EAM (force field) run on L12 Cu3Au (111) (space group Pm-3m), 6.4 Å film finished: surface energy per unit area = 1.3 J/m^2
PBEsol+D3(BJ) run on monoclinic ordered In0.8Al0.2As (space group Cm), neutral As vacancy (site 3 of 5), 30-atom cell finished: calculated largest spacing between adjacent energy levels near the Fermi level = 0.217 eV, calculated occupied-unoccupied gap = 0.000 eV